Simulation summary

K2PtF4Cl2 (I4/mmm)
functional: optB88-vdW
remark: doubtful
mh* (harmonic average over directions): 2.122 m_0

Gd3KNa2S6 (C2/m)
functional: r2SCAN meta-GGA
mh* (harmonic average over directions): 0.542 m_0
Voigt–Reuss–Hill shear modulus: 29.80 GPa
isotropic Young's modulus in the Voigt–Reuss–Hill (VRH) scheme: 73.55 GPa
maximum local spin moment: 6.998 μB
Poisson's ratio νH in the Hill approximation: 0.234
longitudinal sound speed in the polycrystalline material: 4.502 km/s

BaSrSn (F-43m)
functional: vdW-DF2
remark: doubtful
mh* (harmonic average over directions): 0.516 m_0

rhombohedral sodium hafnium tungsten oxide Na2HfWO6 (R-3)
functional: DFT (PBEsol)
remark: doubtful
mh* (harmonic average over directions): 4.115 m_0

monoclinic PdTeO3 (P21/m)
functional: rMGGAC
mh* (harmonic average over directions): 1.550 m_0

tetragonal gallium niobium oxide GaNbO4 (I-4)
functional: BLYP
remark: doubtful
mh* (harmonic average over directions): 4.325 m_0

orthorhombic strontium tin sulfide SrSnS2 (Pmc21)
functional: DFT-LDA
remark: doubtful: the gap is so narrow that the bands may be inverted
mh* (harmonic average over directions): 0.093 m_0

MgZn4Te5 (I-4m2)
functional: r2SCAN+D4
mh* (harmonic average over directions): 0.279 m_0

tetragonal CuZn2BS4 (I-4)
functional: DFT (PBEsol)
mh* (harmonic average over directions): 0.472 m_0
Voigt–Reuss–Hill shear modulus: 45.98 GPa
isotropic Young's modulus in the Voigt–Reuss–Hill (VRH) scheme: 119.4 GPa
C11: 140.5 GPa
C12: 76.95 GPa
C13: 79.07 GPa

tetragonal zinc tin sulfide Zn2SnS4 (I-4)
functional: WC
mh* (harmonic average over directions): 0.380 m_0

KNa2TlCl4 (P2/m)
functional: r2SCAN meta-GGA
mh* (harmonic average over directions): 1.400 m_0

orthorhombic magnesium cadmium zinc sulfide MgCdZnS3 (Imm2)
functional: r2SCAN meta-GGA
mh* (harmonic average over directions): 0.545 m_0

Cd3Al2GaSb3Te3 (Cm)
functional: MVS
mh* (harmonic average over directions): 0.249 m_0

Pb4SSe2Te (R3m)
functional: MN15-L
mh* (harmonic average over directions): 0.695 m_0

LiInS2 (Pmn21)
functional: DFT (PBEsol)
remark: doubtful
mh* (harmonic average over directions): 1.181 m_0

tetragonal SnGe3Si6 (I-4m2)
functional: optB88-vdW
mh* (harmonic average over directions): 0.138 m_0

rhombohedral Al3PO7 (R3m)
functional: DFT (PBEsol)
mh* (harmonic average over directions): 2.776 m_0
Voigt–Reuss–Hill shear modulus: 88.10 GPa
isotropic Young's modulus in the Voigt–Reuss–Hill (VRH) scheme: 226.8 GPa
C11: 285.0 GPa
C12: 114.1 GPa
C13: 120.2 GPa

monoclinic Zn3AsBr3 (Pm)
functional: r2SCAN meta-GGA
mh* (harmonic average over directions): 0.330 m_0
maximum phonon frequency at Γ (simulation cell): 298.0 cm^-1

rhombohedral lanthanum chromium cobalt oxide La2CrCoO6 (R-3)
functional: HSE03
mh* (harmonic average over directions): 2.562 m_0
maximum phonon frequency at Γ (simulation cell): 725.8 cm^-1
maximum local spin moment: 3.172 μB

monoclinic Sn2Pt2S6TeSe (Cm)
functional: vdW-DF2
mh* (harmonic average over directions): 0.318 m_0
enthalpy of mixing ΔH_mix from the Pm end members SnPtS3Se and SnPtS3Te: 1.641 meV/atom

monoclinic Bi3SbS3Te3 (Pm)
functional: rVV10
remark: doubtful
mh* (harmonic average over directions): 0.209 m_0

monoclinic W4Se3STe4 (Cm)
functional: HSE06+D3(BJ)
mh* (harmonic average over directions): 1.029 m_0
Voigt–Reuss–Hill shear modulus: 46.80 GPa
isotropic Young's modulus in the Voigt–Reuss–Hill (VRH) scheme: 112.5 GPa
maximum phonon frequency at Γ (simulation cell): 384.6 cm^-1
enthalpy of mixing ΔH_mix from the Pm end members WSeTe and WSTe: 2.884 meV/atom
Poisson's ratio νH in the Hill approximation: 0.202

monoclinic KInSi2O6 (C2/c)
functional: r2SCAN meta-GGA
remark: doubtful
mh* (harmonic average over directions): 2.892 m_0

orthorhombic calcium cadmium selenide Ca2CdSe3 (Immm)
functional: vdW-DF3-opt2
remark: doubtful: the gap is so narrow that the bands may be inverted
mh* (harmonic average over directions): 0.386 m_0

Rb2InBiBrCl5 (P1)
functional: r2SCAN meta-GGA
mh* (harmonic average over directions): 0.347 m_0
maximum phonon frequency at Γ (simulation cell): 236.8 cm^-1
enthalpy of mixing ΔH_mix from the R3 end members Rb2InBiCl6 and Rb2InBiBr6: -1.070 meV/atom

KAlF2Cl2 (P4/mmm)
functional: DFT (PBEsol)
mh* (harmonic average over directions): 1.401 m_0
Voigt–Reuss–Hill shear modulus: 34.74 GPa
isotropic Young's modulus in the Voigt–Reuss–Hill (VRH) scheme: 86.35 GPa
C11: 139.0 GPa
C12: 19.49 GPa

RbScSe2 (R-3m)
functional: DFT-LDA
mh* (harmonic average over directions): 0.346 m_0
Voigt–Reuss–Hill shear modulus: 29.28 GPa
isotropic Young's modulus in the Voigt–Reuss–Hill (VRH) scheme: 73.13 GPa
C11: 86.89 GPa
C12: 25.12 GPa

rhombohedral rubidium osmium fluoride RbOsF6 (R-3m)
functional: DFT-LDA
mh* (harmonic average over directions): 6.281 m_0
maximum local spin moment: 2.018 μB

monoclinic Cu2ZnSiO4 (C2/m)
functional: r2SCAN meta-GGA
remark: doubtful
mh* (harmonic average over directions): 2.163 m_0

tetragonal RbK4AgO2Te (P4/mmm)
functional: HSE06 hybrid DFT
mh* (harmonic average over directions): 1.396 m_0
enthalpy of mixing ΔH_mix from the P4/mmm end members Rb5AgO2Te and K5AgO2Te: 0.480 meV/atom

monoclinic barium lead sulfide BaPbS2 (Pm)
functional: GLLB-SC
mh* (harmonic average over directions): 0.502 m_0

hexagonal indium gallium aluminum oxide In2GaAlO6 (P-6m2)
functional: r2SCAN+rVV10
mh* (harmonic average over directions): 1.927 m_0